{"formula": "Tl2ZnSnTe4", "sg": "I-42m", "case": "neutral Te vacancy, Te-rich", "xc": "r2SCAN+rVV10", "defect formation energy [eV]": 1.17}
{"formula": "Ag3In2", "sg": "P-3m1", "case": "(01-11) surface", "xc": "r2SCAN meta-GGA", "surface energy [J/m²]": 0.34}